Compound & Space group & Case & Functional & Remark & Result \\
\hline
ordered W0.8Mo0.2Si2 & Immm & V_W[0] (site 1 of 2), calculated in a cell of 30 atoms & r²SCAN & - & density of states within about 0.4 eV of the Fermi level 0.145 states/eV per atom \\
SnPd9Hf2 & P4/mmm & Au_Pd (site 1 of 4), substitution level 1/18 & r2SCAN+SOC & - & density of states within about 0.4 eV of the Fermi level 0.235 states/eV per atom \\
Ag3Au12Cr & P4/mmm & Cu_Ag (site 2 of 2), substitution level 1/6 & r²SCAN & - & density of states within about 0.4 eV of the Fermi level 0.316 states/eV per atom; spin polarisation near the Fermi level 5.31 %; net spin moment of the cell 8.875 μB; largest spin moment on one atom 4.000 μB \\
TaZr5Hf2ON7 & P1 & middle impurity pair & HSE06 & - & density of states within about 0.4 eV of the Fermi level 0.246 states/eV per atom \\
FeCu3Se4 & P-43m & Al_Fe, substitution level 1/4 & PBEsol & - & density of states within about 0.4 eV of the Fermi level 0.481 states/eV per atom; spin polarisation near the Fermi level 42.70 %; net spin moment of the cell 7.023 μB; largest spin moment on one atom 2.397 μB \\
Sc2Y3 & R-3m & - & r²SCAN & - & density of states within about 0.4 eV of the Fermi level 1.617 states/eV per atom \\
Sn5Te7 & P-3m1 & P substituting for Te (site 1 of 4), 1 in 21 & rev-vdW-DF2 & - & density of states within about 0.4 eV of the Fermi level 0.491 states/eV per atom \\
Ni7Pt4Fe5 & Pmmm & Al_Fe (site 2 of 3), 10% Al-doped & r2SCAN+rVV10 & - & density of states within about 0.4 eV of the Fermi level 0.610 states/eV per atom; spin polarisation near the Fermi level -59.15 %; net spin moment of the cell 42.37 μB; largest spin moment on one atom 3.365 μB \\
Ga2CuIr2MnTi2 & P-4m2 & Ir_Cu[0], calculated in a cell of 32 atoms & HSE06 & - & density of states within about 0.4 eV of the Fermi level 0.233 states/eV per atom \\
YCu3P2 & P-3m1 & - & r²SCAN & - & density of states within about 0.4 eV of the Fermi level 0.084 states/eV per atom \\
Cr4MgS8 & R-3m & Ti_Cr (site 2 of 2), substitution level 1/8 & r2SCAN+rVV10 & - & density of states within about 0.4 eV of the Fermi level 0.355 states/eV per atom; spin polarisation near the Fermi level 81.13 %; net spin moment of the cell 18.03 μB; largest spin moment on one atom 2.790 μB \\
PtRuO4 & I41md & - & MN15-L & - & density of states within about 0.4 eV of the Fermi level 0.403 states/eV per atom \\
Pt2B & P63/mmc & Mg_Pt, substitution level 1/16 & HSE06 & - & density of states within about 0.4 eV of the Fermi level 0.320 states/eV per atom \\
Ir5RhAl6 & Cmmm & - & HSE06 & - & density of states within about 0.4 eV of the Fermi level 0.194 states/eV per atom \\
ordered ZrTa0.5Nb1.5N & Imma & - & PBEsol & - & density of states within about 0.4 eV of the Fermi level 0.709 states/eV per atom; shear modulus (Hill average) 73.17 GPa; Young's modulus (Hill average) 196.6 GPa; highest zone-centre vibration of the computed cell 564.1 cm⁻¹; energy of mixing from ZrNb2N and ZrTa2N in the P4/nmm structure -0.603 meV/atom; Poisson's ratio (Hill average) 0.344 \\
Cu5MgO8 & I-4m2 & Ag_Cu (4-fold site), substitution level 1/10 & PBEsol & not the ground state & density of states within about 0.4 eV of the Fermi level 0.673 states/eV per atom; spin polarisation near the Fermi level 28.45 %; net spin moment of the cell 11.87 μB; largest spin moment on one atom 0.701 μB \\